Simulation summary

Calculations on the gas-phase ion-pair formation e⁻ + GeMe2(NH2)2 → GeMe(NH2)2⁺ + CH3⁻ + e⁻ with ωB97M-V//ωB97X-D3(BJ) (remark: not checked against measurements) yield an Eth (thermochemical, 0 K) of 9.13 eV. Calculations on SiHCl(ads) → SiCl(ads) + H(ads) on the Rh(111) surface with r2SCAN+rVV10//rev-vdW-DF2 (remark: the same calculation in rev-vdW-DF2 missed its lab check; the saddle is mainly another motion than the bond's breaking; the slab's lower magnetic state isn't used) yield an activation barrier relative to the adsorbed reactant of 0.24 eV. With B2GP-PLYP-D3(BJ)//ωB97X-D3(BJ), we obtain for the gas-phase electron-impact dissociative ionization e + SnH3(OH) → SnH2(OH)⁺ + H + 2e (remark: not checked against measurements) an Eth (thermochemical, 0 K) of 10.51 eV. With DLPNO-CCSD(T)/CBS//B3LYP-D4 plus ωB97M-V/SMD solvation, we obtain for the forward reaction of the aqueous equilibrium CH3C(O)OOH + [SiH(OH)(BH3)(SiH3)]⁻ ⇌ CH3COOH + [Si(OH)2(BH3)(SiH3)]⁻ (pure water as a continuum only, non-dissociated solutes at 1 mol/L) (remark: checked against only a few measurements) a Gibbs free energy of reaction at 25 °C of -443.8 kJ mol⁻¹. With rev-vdW-DF2, we obtain for Mo((CH3)3CN)2 adsorbed on Si-terminated tetragonal MoSi2(112) (remark: this method missed its lab check) an E_form using solid Mo and CH4, NH3 and H2 gases as references of 3.99 eV. With r2SCAN molecular dynamics, we obtain for the recoil ejection of Se from the surface of WSe2 monolayer (kick 25° from the outward normal at a random open azimuth to the Se atom, which has 3 Se-W bonds to the surface and is outermost, 1.51 nm² cell at 0 K) (remark: not checked against measurements) a recoil energy threshold of 6.30 eV and a ratio of the recoil energy threshold to the removal energy with atoms held fixed of 1.08. With transition-state theory on optB88-vdW//r2SCAN+rVV10, we obtain for the reaction O-H* + HfCp(NMe2)3 → O-Hf(NMe2)3* + CpH (HfCp(NMe2)3 = (cyclopentadienyl)tris(dimethylamido)hafnium) on amorphous Si2N2O surface model with NH2, OH and NH groups at respective areal densities of 1.7, 3.4 and 3.4 nm⁻² (supercell area 1.18 nm², p_gas = 10 Pa) (remark: r2SCAN+rVV10 missed its lab check on sticking probabilities; its edge-sharing tetrahedra may be unusually reactive; one patch of a glass that a learned potential made; the slab has a lower form; with estimated vibrations) a log10 of the net rate per site in s⁻¹ at 150 °C, for this reaction in the absence of competing ones of 0.0, a log10 of the net rate per site in s⁻¹ at 250 °C, for this reaction in the absence of competing ones of -0.6, a log10 of the net rate per site in s⁻¹ at 350 °C, for this reaction in the absence of competing ones of -0.9 and a log10 of the net rate per site in s⁻¹ at 450 °C, for this reaction in the absence of competing ones of -1.2. With r2SCAN+rVV10, we obtain for an isolated slab with 7 metal-atom layers built from bulk ferroelectric Pca21 Hf0.5Zr0.5O2 in the (001) orientation (polarization axis c, Hf/Zr/Hf/Zr plane sequence, bare slab, positive and negative faces refer to the as-cut polarization) (remark: not checked against measurements; the film left that phase as it relaxed, and what it became depends on the search) an eff. coordination no., cation layer 7 from the positive-polarization side of 4.9.